First-principles data

DFT-PBEsol predicts that InGaNAs (P3m1) has a formation energy of -0.04 eV per atom. DFT-PBE predicts that Li2BiNbO6 (P4/m, no. 83) (remark: doubtful: it includes the strain energy of another functional's geometry) has a formation energy of -1.66 eV per atom.